First-principles data

Ba2TiSnO6 (space group P4mm) by MACE-MPA-0 (machine-learned potential) -> energy of mixing ΔE_mix (reference states: BaTiO₃ and BaSnO₃, both in space group R3m) 2.799 meV/atom